Calculated properties

Compound & Space group & System & Method & Remark & Threshold defect concentration (lowering the lattice thermal conductivity at 300 K by 10%) [cm⁻³] & Threshold defect concentration (lowering the lattice thermal conductivity at 300 K by 50%) [cm⁻³] \\
\hline
zinc-blende InAs & F4̄3m & aluminum incorporated on the indium sublattice, charge state q = 0 & HSE06 (partly with r²SCAN force constants) + T-matrix and Boltzmann transport & the same calculation in r2SCAN missed its lab check & 3.2e+19 & 4.6e+20 \\
zinc-blende Ge₀.₅Si₀.₅ & - & hydrogen at an interstitial site, modeled as ordered, charge state q = -1, no phonon scattering by electrons or holes & PBEsol (partly with r²SCAN force constants) + T-matrix and Boltzmann transport & the same calculation in r2SCAN missed its lab check on dopants that give free carriers; from a small supercell, whose images affect the defect strongly; the real, disordered material conducts heat much less well & 1.4e+19 & 2.2e+20 \\